DD-PBE0 on HSE06 geometries predicts that the point defect Cu_Si in 4H-SiC (4H polytype, charge -2, spin 1/2, on the hexagonal site of Si, about Cs symmetry, nucleus: Cu with 4 C at 2.01 to 2.05 Å, part of the defect and with the most spin) (remark: not checked against measurements) has a quadrupole coupling eQVzz/h of ⁶³Cu of 76.1 MHz.